Calculated properties

Compound	Symmetry	System	Functional	Remark	Result
Ni₈GeSi₇ (11̄1)	No. 2	-	DFT-r2SCAN	on (1−11), next to Ni	barrier to splitting adsorbed H2S in r2SCAN 0.50 eV; transition-state energy for splitting H2S in r2SCAN -0.277 eV
WNiP₂ (0001)	No. 194	-	DFT-r2SCAN	on (0001), nearest to Ni	barrier to splitting adsorbed H2S in r2SCAN 0.12 eV
DyPd2Ga	Pnma	(101) surface	DFT-r2SCAN	on (101), S next to Dy, H to Pd	barrier to splitting adsorbed H2S in r2SCAN 0.03 eV; transition-state energy for splitting H2S in r2SCAN -0.843 eV
Ni₃Si₄ (201̄)	No. 12	-	DFT-r2SCAN	on (20−1), nearest to Si	barrier to splitting adsorbed H2S in r2SCAN 0.18 eV; transition-state energy for splitting H2S in r2SCAN -0.109 eV
NaPd₃B (0001)	No. 191	-	DFT-r2SCAN	on (0001), next to Pd	barrier to splitting adsorbed H2S in r2SCAN 0.03 eV; energy of H2S's fragments side by side in r2SCAN -2.06 eV; transition-state energy for splitting H2S in r2SCAN -0.707 eV
CaCoPt2Si2	Cmmm	(221) surface	DFT-r2SCAN	on (221), S next to Ca, H to Pt	barrier to splitting adsorbed H2S in r2SCAN 0.21 eV; transition-state energy for splitting H2S in r2SCAN -0.589 eV
Pd₈Bi (301)	No. 139	-	DFT-r2SCAN	on (301), next to Pd	barrier to splitting adsorbed H2S in r2SCAN 0.11 eV; energy of H2S's fragments side by side in r2SCAN -1.80 eV; transition-state energy for splitting H2S in r2SCAN -0.708 eV
Ca2NiIn8	P4/mmm	(001) surface	DFT-r2SCAN	on the CaIn side of (001), S nearest to Ca, H to In	barrier to splitting adsorbed H2S in r2SCAN 0.23 eV; transition-state energy for splitting H2S in r2SCAN -0.242 eV
Fe₃Pt₂ (105)	No. 139	-	DFT-r2SCAN	on (105), next to Fe	barrier to splitting adsorbed H2S in r2SCAN 0.30 eV; energy of H2S's fragments side by side in r2SCAN -2.03 eV; transition-state energy for splitting H2S in r2SCAN -0.314 eV
hexagonal YPdAl	P-62m	(11-21) surface	DFT-r2SCAN	on the YPd side of (11−21), next to Y	barrier to splitting adsorbed H2S in r2SCAN 0.08 eV; transition-state energy for splitting H2S in r2SCAN -0.621 eV
ZrNi₃Si₂ (113̄)	No. 12	-	DFT-r2SCAN	on (11−3), S nearest to Zr, H to Ni	barrier to splitting adsorbed H2S in r2SCAN 0.14 eV; transition-state energy for splitting H2S in r2SCAN -0.825 eV
kotulskite (palladium monotelluride)	No. 194	(101̄0)-oriented surface	DFT-r2SCAN	on (10−10), next to Pd	barrier to splitting adsorbed H2S in r2SCAN 0.86 eV; barrier to splitting gaseous H2S in r2SCAN 0.72 eV; transition-state energy for splitting H2S in r2SCAN 0.722 eV
titanium nitride (TiN)	-	(100)-oriented surface	DFT-r2SCAN	on (100), S next to Ti, H to N and Ti	barrier to splitting adsorbed H2S in r2SCAN 0.16 eV; transition-state energy for splitting H2S in r2SCAN -0.18 eV
Pd₄CuGaP (001)	No. 123	-	DFT-r2SCAN	on (001), S next to Pd, H to P	barrier to splitting adsorbed H2S in r2SCAN 0.48 eV; barrier to splitting gaseous H2S in r2SCAN 0.18 eV; energy of H2S's fragments side by side in r2SCAN -0.73 eV; transition-state energy for splitting H2S in r2SCAN 0.178 eV
Ba2Pd3P3	Immm	(116) surface	DFT-r2SCAN	on (116), S next to Ba, H to Pd	barrier to splitting adsorbed H2S in r2SCAN 0.00 eV; energy of H2S's fragments side by side in r2SCAN -0.83 eV; transition-state energy for splitting H2S in r2SCAN -0.716 eV